DFT results

DFT-PBEsol predicts that LuScO4 in Cm has a directionally averaged hole effective mass (harmonic mean) of 1.951 m₀. DFT-PBEsol gives MgHfF6 in Fm-3m (remark: doubtful) a directionally averaged hole effective mass (harmonic mean) of 3.350 m₀. DFT-PBEsol predicts that Sr3Sc2Cu2O5Se2 in I4/mmm has a directionally averaged hole effective mass (harmonic mean) of 0.779 m₀, a Voigt–Reuss–Hill shear modulus of 35.75 GPa, a VRH Young's modulus of 95.45 GPa, an elastic constant C11 of 181.2 GPa and an elastic constant C12 of 94.61 GPa. DFT-PBEsol gives Li2PbF6 in P-31m (remark: doubtful) a directionally averaged hole effective mass (harmonic mean) of 5.757 m₀. vdW-DF-C09 predicts that NaBaAs in F-43m (remark: doubtful) has a directionally averaged hole effective mass (harmonic mean) of 1.289 m₀. PBEsol+D3 gives LiCu3O2 in P2 a directionally averaged hole effective mass (harmonic mean) of 0.600 m₀. DFT-PBEsol gives Ca3ZnO4 in Pm (remark: doubtful) a directionally averaged hole effective mass (harmonic mean) of 1.586 m₀. rVV10 gives BiGeSbSe4 in R3m a directionally averaged hole effective mass (harmonic mean) of 0.377 m₀. DFT-PBEsol predicts that Rb2K2Au4SeS3 in Imm2 has a directionally averaged hole effective mass (harmonic mean) of 0.818 m₀, a Voigt–Reuss–Hill shear modulus of 6.91 GPa, a VRH Young's modulus of 17.94 GPa, a maximum zone-centre vibrational frequency of the computational cell of 334.4 1/cm, an enthalpy of mixing ΔH_mix from the Amm2 end members RbKAu2S2 and RbKAu2Se2 of 2.529 meV atom⁻¹ and a VRH Poisson's ratio of 0.298. optB88-vdW gives Al5P3Se3 in Pmm2 a directionally averaged hole effective mass (harmonic mean) of 0.801 m₀. LMBJ gives Ba2ScAsS3O3 in Fmm2 a directionally averaged hole effective mass (harmonic mean) of 0.967 m₀. DFT-PBEsol gives Sr2CaF6 in Immm (remark: doubtful) a directionally averaged hole effective mass (harmonic mean) of 2.360 m₀. HLE16 gives Ge3N2O3 in Cmcm (remark: doubtful) a directionally averaged hole effective mass (harmonic mean) of 1.010 m₀. vdW-DF3-opt2 gives BaCa2PBi in P4mm (remark: doubtful) a directionally averaged hole effective mass (harmonic mean) of 0.822 m₀. DFT (r2SCAN) predicts that InAl2As2P in Pm has a directionally averaged hole effective mass (harmonic mean) of 0.252 m₀. WC predicts that Sr2LaTaO6 in C2/m has a directionally averaged hole effective mass (harmonic mean) of 3.166 m₀.